First-principles data

AsCu3SSe3 (R3m, no. 160), at 2 gigapascals by PET-MAD-S 1.6 (machine-learned potential) → lowest optical-branch frequency at the BZ center (negative for an imaginary mode) 66.21 cm-1
Ge3SeSn2Te4 (R3m, no. 160), -0.8% biaxial strain parallel to (11-20) by r²SCAN+rVV10 → perpendicular strain ε_⊥ along the (11-20) normal 0.385 %
GeSSnTe (R3m, no. 160), +0.8% biaxial strain parallel to (0001) by evGW0@r²SCAN (remark: doubtful: the gap is so narrow that the bands may be crossed or inverted) → calculated smallest valence-to-conduction band gap at the same k-point 0.092 eV
GeSiSn (P3m1, no. 156), +2% biaxial strain parallel to (0001) by LDA → calculated band gap E_g 0.00 eV
Li3Te2 (P4mm, no. 99) by SCAN → formation enthalpy -0.80 eV per atom
GaPW2 (P4mm, no. 99) by PBEsol → single-crystal elastic constant C13 130.1 GPa, single-crystal elastic constant C33 237.1 GPa, single-crystal elastic constant C44 173.3 GPa, isotropic Poisson ratio (VRH) 0.202, longitudinal sound velocity v_l (polycrystalline) 5.337 km/s, transverse elastic wave velocity in the polycrystal 3.261 km/s
Al2SiSe (I-42d) by HSE06 → calculated band gap E_g 1.80 eV
PbInN (P4/nmm) by HSE06 → mean atomic volume 20.6 Å³/atom
Ag2AuPt (R3m, no. 160) by HSE06 → mean atomic volume 16.7 Å³/atom
AuIn2AsTe2 (I-4m2) by M08-SO → calculated band gap E_g 0.97 eV
δ-GaSe (P63mc, no. 186), ε = +2% along [1-100], all other strain components zero by rVV10 (remark: without LO-TO splitting) → ω_max(Γ) 283 cm-1 [measured: unstrained GaSe (ε, P-6m2): highest zone-centre phonon 308 cm⁻¹ (298 K, A1' mode, Raman)]
Au2In3Sc2Zn (P-4m2, no. 115) by SevenNet-l3i5 (machine-learned potential) (remark: without LO-TO splitting) → ω_max(Γ) 173 cm-1
Ag2CuRbS2 (I4/mmm, no. 139) by HSE06 → lowest optical-branch frequency at the BZ center (negative for an imaginary mode) -31.68 cm-1
MgS2Zn (P4/mmm, no. 123) by PBEsol+SOC → mean atomic volume 16.6 Å³/atom
Ca3F2N2Sr (R-3m, no. 166) by PET-MAD-S 1.6 (machine-learned potential) → VRH shear modulus G 46.36 GPa, E_VRH 113.4 GPa, ω_max(Γ) of the simulation cell 511.3 cm-1, formation energy referenced to the Fd-3m phases of Sr2NF and Ca2NF 24.06 meV atom⁻¹, isotropic Poisson ratio (VRH) 0.223, longitudinal sound velocity v_l (polycrystalline) 6.127 km/s
half-Heusler MgPtSb (F-43m, no. 216), +1% biaxial strain parallel to (110) by r2SCAN → electronic density of states near the Fermi level (within about 0.2 eV) 0.393 states/eV per atom, mean Fermi speed 8.332 10⁵ m/s, elastic strain energy 1.934 meV atom⁻¹, average in-plane stress (tensile positive) 1.452 GPa